At the the study of a defect (r²SCAN, against HSE06's band edges) level, zirconium on the tantalum site in Aurivillius-phase strontium bismuth tantalate (Cmc2$_{1}$, no. 36) shows a dopant defect formation energy with E$_{F}$ at the centre of the gap of 0.21 eV.